{"formula": "tetragonal PtAuCuIn", "sg": "I-4m2, #119", "case": "(100) surface plane, 8.0 Å film", "xc": "PET-OMat-S (machine-learned potential)", "surface energy per unit area [J/m^2]": 1.08}
{"formula": "triclinic Sn3Si5C2Ge6", "sg": "P1, #1", "xc": "rev-vdW-DF2", "theoretical energy gap between occupied and unoccupied states [eV]": 0.000}
{"formula": "tetragonal InGaAs2", "sg": "P-4m2, #115", "case": "(100) surface plane, 18.7 Å film", "xc": "DFT-PBEsol", "theoretical band gap [eV]": 0.42, "measured": "bulk Ga0.5In0.5As (alloy, F-43m): band gap = 0.81 eV"}
{"formula": "TiCo2Si", "case": "(110) film, about 8 Å thick, with Ni for the outermost Co", "xc": "DFT-r2SCAN", "remark": "doubtful", "net spin moment [μB per atom]": 0.25}